## gallium hafnium nitride (Ga₅Hf₆N₁₀) (space group P3m1)
DFT (r2SCAN) results
calculated bandgap: 0.00 eV

## manganese vanadium iodide (Mn₂VI₆) (space group Pnnm)
r2SCAN+U+rVV10 results
bulk modulus B: 23 GPa

## lanthanum nickel phosphide (LaNi₂P₄) (space group I4/mmm)
DFT (r2SCAN) results
net spin moment: 0.00 μB per atom

## lithium iron oxide (Li₂FeO₃) (space group Cmc2₁)
r2SCAN+U results
largest local moment: 3.10 μB
magnetization: 0.00 T
energetic preference for ferromagnetism over the lowest-lying alternative ordering: -111 meV per magnetic atom

## MnFe3Al8 (space group P42/mnm), no spin
DFT (r2SCAN) results
density ρ: 4.82 g/cm3
atomisation energy per atom: 4.03 eV/atom
DOS at the Fermi level: 0.522 per eV per atom

## CrP2N5 (space group P-1)
r2SCAN+rVV10 results
calculated bandgap: 0.86 eV

## NaCuMnGeO₄ (space group P2/c)
r2SCAN+U results
net spin moment: 0.00 μB per atom

## lanthanum copper nickel oxide (La₂CuNiO₅) (space group C2/m)
r2SCAN+U results
largest local moment: 1.59 μB
magnetization: 0.00 T
energetic preference for ferromagnetism over the lowest-lying alternative ordering: -81.1 meV per magnetic atom

## platinum gallium aluminum oxide (PtGaAlO₅) (space group C2/m)
DFT (r2SCAN) results
V/N: 11.6 Å³/atom

## MgZn7Se8 (space group F-43m)
DFT (r2SCAN) results
density ρ: 4.99 g/cm3
energy above the lowest-energy combination of other phases: 9 meV per atom
atomisation energy per atom: 2.93 eV/atom

## Fe2OCl4 (space group C2/m)
r2SCAN+U+rVV10 results
elastic shear modulus: 11 GPa
E: 28 GPa

## iron hafnium zirconium nitride (FeHf₂ZrN₅) (space group Cm)
DFT (r2SCAN) results
largest local moment: 3.15 μB
magnetization: 0.00 T
unsigned degree of spin polarisation at EF: 0.00 %

## Cu2MgIn2S5 (space group Cm)
hybrid DFT (HSE06) results
calculated minimum direct band gap: 1.26 eV

## Ba2Ge (space group P-62m)
DFT (r2SCAN) results
elastic shear modulus: 12 GPa
E: 32 GPa

## Cr(SO₄)F (space group C2/c)
r2SCAN+U results
bulk modulus B: 74 GPa

## indium aluminum nitride (In₄AlN₅) (space group Cmc2₁)
DFT (r2SCAN) results
net spin moment: 0.00 μB per atom

## AlB2-type VB₂ (space group P6/mmm)
DFT (r2SCAN) results
density ρ: 5.18 g/cm3
atomisation energy per atom: 6.46 eV/atom
DOS at the Fermi level: 0.394 per eV per atom
measured: density 5.1 g/cm³ (hexagonal, theoretical density), cohesive energy 438.2 kcal/mol (derived from formation enthalpy at 298 K)

## Co2Zn3Sb4 (space group C2/m)
r2SCAN+rVV10 results
E_form: 0.09 eV/atom

## Fr5InTe4 (space group P-42m)
r2SCAN+rVV10 results
E_form: -1.03 eV/atom

## PdRuMoO6 (space group P1)
DFT (r2SCAN) results
density ρ: 6.40 g/cm3
energy above the lowest-energy combination of other phases: 57 meV per atom
atomisation energy per atom: 5.07 eV/atom
DOS at the Fermi level: 0.21 per eV per atom

## MgCdGe2As2P2 (space group C2), light: sun, lifetime: 1, gap: HSE06, bands: semilocal
a photovoltaic cell's simulation (drift-diffusion, with HSE06's gap and AMSET on r2SCAN's bands) results
solar-to-electric conversion efficiency: 18.1 %
open-circuit voltage under solar illumination: 1.01 V
short-circuit current per unit incident power under solar illumination: 217 mA/W
fill factor under solar illumination: 82 %

## iron silicide (Fe₃Si) (space group Pm-3n), double counting: fixed, bands: pbesol, kelvin: 600
PBEsol+DMFT at 600 K with a fixed double counting results
spectral weight on magnetic ions normalised to the total at the poorer edge of the DMFT energy gap, assigned 0 if there is no gap or a broad band sets it: 0.00 %
average long-lived magnetic moment of the Fe atoms from DMFT: 1.41 μB

## Cd₃InCr₈AsSe₃S₁₂ (space group Pm)
DFT (r2SCAN) results
E_form: -0.91 eV/atom

## Hg3(BH4)2Te2 (space group I213)
HSE06 with spin-orbit coupling results
calculated bandgap: 3.17 eV

## Mn₄NiIr₂Ga intermetallic (space group I-4m2)
DFT (r2SCAN) results
bulk modulus B: 165 GPa

## Zr3TaMo2B2N4 (space group Amm2)
DFT (r2SCAN) results
net spin moment: 0.00 μB per atom

## barium strontium arsenide (BaSr₂As₂) (space group P-3m1)
DFT (r2SCAN) results
net spin moment: 0.00 μB per atom

## hafnium selenide (Hf₃Se) (space group Cmcm)
DFT (r2SCAN) results
E_form: -0.64 eV/atom

## theta-Al₂O₃ (space group C2/m)
r2SCAN+rVV10 results
calculated minimum direct band gap: 5.88 eV
measured: Al2O3 (α, R-3c): band gap 8.7 eV (single crystal)

## bismuth nickel oxide (Bi₂Ni₂O₅) (space group P-1)
r2SCAN+U+rVV10 results
largest local moment: 1.66 μB
magnetization: 0.00 T
energetic preference for ferromagnetism over the lowest-lying alternative ordering: -86 meV per magnetic atom

## GdBiO3 (space group P63/mmc)
DFT (r2SCAN) results
remark: the magnetic order is undecided
largest local moment: 6.81 μB
magnetization: 0.97 T
energetic preference for ferromagnetism over the lowest-lying alternative ordering: 0.0 meV per magnetic atom

## copper nickel sulfide (Cu₂NiS₂) (space group P-42₁m)
DFT (r2SCAN) results
E_form: -0.31 eV/atom